DFT results

reconstructed, unterminated β-Si3N4(0001) slab, one impact of a neutral 25 eV Cl atom, incident along the normal, aimed at a point 0.1 Å from the highest Si atom, on a line that passes 0.10 Å from Si 0.6 Å below the top and 1.66 Å from N at the top, slab at 0 K, at the moment of the greatest force on the projectile; RPBE on r2SCAN geometries (remark: not checked against measurements; one trajectory, not a mean); potential energy relative to the slab at rest and the projectile at infinity: 14.59 eV
H-terminated Si(111) with 5.2 H per nm² replaced by Br, one impact of a neutral 25 eV Ar atom, incident along the normal, aimed at a point 0.1 Å from the highest Si atom, on a line that passes 0.11 Å from H 1.5 Å above the top and 0.10 Å from Si at the top, slab at 0 K, at the moment of the greatest force on the projectile; HSE06 on r2SCAN geometries (remark: not checked against measurements; one trajectory, not a mean); potential energy relative to the slab at rest and the projectile at infinity: 7.36 eV